Q: What does r²SCAN+rVV10 give for initially bare Si0.5Ge0.5(100), with buckled dimers (p(2×2)), after adsorbing 3.3 HF per nm² (1.23 nm² cell) (remark: from a provisional projection; one random arrangement of the alloy)?
A: The mean ICOHP of the intact back bonds to Ge, Si before the modification (surface Ge bonded to 1 H of the added atoms) is -4.74 eV and the mean ICOHP of the intact back bonds to Ge, Si after the modification (surface Ge bonded to 1 H of the added atoms) is -5.20 eV.